First-principles data

the study of a defect (r²SCAN, against HSE06's band edges) predicts that Sb on Ti's site in Pb3ZrTi2O9 (Pmm2) has a ΔH_f of the defect at E_F = E_VBM + E_g/2 in its most favorable growth limit of 0.21 eV. the study of a defect (r²SCAN, against HSE06's band edges) predicts that iron on the aluminum site (Fe_Al) in ordered Ga0.875Al0.125As (F-43m) has a ΔH_f of the defect at E_F = E_VBM + E_g/2 in its most favorable growth limit of 0.90 eV and a formation energy of the defect on its preferred site (Fermi level at midgap, most favourable chemical potentials) of 0.90 eV.